DFT results

Within hybrid DFT (HSE06), an I(Se) center (site 3 of 5) in triclinic Ti3Se5 (P-1, No. 2) (1 in every 20 substituted) is found to have a substitution energy of 1.1 eV.
Within optB88-vdW, the (10-10) surface of LaIrSb (P-62m) (12.9 Å film) is found to have an E_vac − EF of 2.4 eV.
Within LAK, monoclinic LaBiO2Se (P21/m, No. 11) (remark: doubtful: it includes the strain energy of another functional's geometry) is found to have an E_f of -2.2 eV atom⁻¹.
Within r²SCAN+SOC, orthorhombic MgHg2Te3 (Cmc21, No. 36) (remark: doubtful: it includes the strain energy of another functional's geometry) is found to have an E_f of -0.5 eV atom⁻¹.
A sheet of Hf2SSe3 was studied in DFT (r2SCAN), where its computed widest gap in the density of states around EF equals 1.050 eV and its computed E_LUMO − E_HOMO equals 1.050 eV.
Within DFT (LDA), a (110)-oriented surface of tetragonal ScHfCo2 (P4/mmm, No. 123) (film thickness 6.6 Å) is found to have a magnetization M of 0.0 μB per atom.
monoclinic Ba2AlSnAs (P21/m, No. 11) was studied in DFT (r2SCAN), where its a-axis lattice constant equals 8.068 Å, its b lattice parameter equals 4.640 Å, its unit cell dimension c equals 10.21 Å, its theoretical density equals 4.508 g/cc, its average nearest-neighbour interatomic distance equals 2.779 Å and its lattice angle β of the conventional cell equals 107.4 deg.
Within PET-OMat-S (machine-learned potential), a Pd(Ta) center in Heusler TaCo2Al (1 in every 8 substituted) is found to have a substitution energy of 0.7 eV.
Within hybrid DFT (HSE06), a (010)-oriented surface of orthorhombic Pb2CdSeTe2 (Imm2, No. 44) (film thickness 6.2 Å) (remark: doubtful: it includes the strain energy of another functional's geometry) is found to have a surface energy of 0.1 J m⁻².
A neutral V(Ge) center in trigonal SrMgZn2Ge2 (P-3m1, No. 164) (24-site supercell, all Δμ = 0 relative to the elemental phases) was studied in hybrid DFT (HSE06) (remark: doubtful: it includes the strain energy of another functional's geometry), where its formation energy equals 1.3 eV.
A (010)-oriented surface of monoclinic Cd3Hg2S2Te3 (Cm, No. 8) (film thickness 6.6 Å) was studied in hybrid DFT (HSE06), where its electron affinity (EA) equals 3.8 eV.
monoclinic Mg4SnTeSe4 (Cm, No. 8) was studied in vdW-DF2, where its CBM effective mass equals 0.96 m_e.